Simulation summary

crystal; space group; system; method; remark; result
TiPdGe; Pnma; at 5 GPa; DFT-PBEsol; -; density of states within about 0.4 eV of the Fermi energy 0.445 states/eV per atom
ordered HgS₀.₂Te₀.₈; Imm2; +3% biaxial strain in the (010) plane; DFT (r2SCAN); -; "strain energy per atom 12.44 meV atom⁻¹; mean biaxial stress (tension positive) 1.961 GPa"
Ga₂TeSe₄; C2/m; -; rVV10; -; E_f -0.39 eV/atom
NbMoRuCu; F4̄3m; -; WC; -; "density of states within about 0.2 eV of the Fermi energy 1.302 states/eV per atom; average Fermi velocity 2.682 10⁵ m/s"
Ba2SrI6; P-62m; +1.6% uniaxial strain along [11-20], other dimensions held; DFT-PBEsol; -; "strain energy per atom 1.163 meV atom⁻¹; σ_uniaxial (tensile > 0) 0.634 GPa"
K₂Pd₂CoS₄; Fmmm; no spin; DFT (r2SCAN); -; density of states within about 0.4 eV of the Fermi energy 0.534 states/eV per atom
NaGeP; P6₃mc; -; DFT-PBEsol; -; conduction-band effective mass 0.26 m₀
BaPtS₃; P6₃/mmc; -; DFT (LDA); doubtful: it includes the strain energy of another functional's geometry; E_f -1.13 eV/atom
Sc₄SbTe₃S; Cm; -; GAM; -; density of states within about 0.2 eV of the Fermi energy 0.321 states/eV per atom
Mn4GeTe5; R-3m; -; DFT (r2SCAN); not the ground state; E_f -0.40 eV/atom
Cs₅AuO₂Te; P4/mmm; -0.75% uniaxial strain along [001]; DFT-PBEsol; -; cell volume per atom 37.5 Å³/atom
SrFe₂Se₆; P3̄1m; -; rev-vdW-DF2; -; "density of states within about 0.2 eV of the Fermi energy 0.789 states/eV per atom; degree of spin polarisation around EF 7.29 %; maximum local spin moment 0.759 μ_B"
HfWTi2Si4; Pmm2; -; DFT (LDA); -; density of states within about 0.2 eV of the Fermi energy 0.487 states/eV per atom
SnZr₂S₃Se₃; R3; -; HSE06+D3(BJ); -; calculated Eg 0.93 eV
ScInAl₂N₄; P3m1; -1% uniaxial strain along [0001]; DFT-PBEsol; -; total (electronic + ionic) dielectric constant 11.0
AgCuAl₂S₄; I4̄2m; at 10 GPa; hybrid DFT (HSE06); -; "lattice parameter a 5.126 Å; lattice parameter c 10.92 Å; density ρ 4.094 g cm⁻³; mean nearest-neighbour distance 2.243 Å; minimum first-shell coordination distance d_min of Cu 2.240 Å; longest Cu–neighbour distance in the first coordination sphere 2.240 Å"
rutile-type TaO₂; -; -; WC; -; density of states within about 0.2 eV of the Fermi energy 0.383 states/eV per atom
Li₃GaH₆; C2/m; -; DD-r2SCANH; -; calculated Eg 2.79 eV
Sc₂FeZn₄Ge₂; I4/mmm; on the lattice of Sc2FeAl4Ge2; MACE-MPA-0 (machine-learned potential); -; "elastic constant C44 42.27 GPa; Poisson's ratio (Voigt–Reuss–Hill average) 0.318; longitudinal sound speed in the polycrystalline material 5.087 km/s; S-wave velocity of the polycrystalline material 2.629 km/s; Debye temperature derived from elastic moduli 339.8 K"
TaTcIrIn; P4₂/mmc; -; PET-OMAD-S (machine-learned potential); without LO-TO splitting; highest-frequency Γ mode without LO–TO splitting 247 cm-1
B-Ta2O5; C2/c; -; DFT-PBEsol; -; direction-averaged hole mass mh (harmonic mean) 3.869 m₀
Al₄Co₅; I4/mmm; on the lattice of Fe4Co5; DFT (r2SCAN); doubtful; degree of spin polarisation around EF -45.56 %
UCo5Si3; P4/mmm; -; hybrid DFT (HSE06); doubtful: it includes the strain energy of another functional's geometry; E_f -0.52 eV/atom
Na₈AgAuBr₆; Immm; -; PET-OMAD-S (machine-learned potential); -; cell volume per atom 26.5 Å³/atom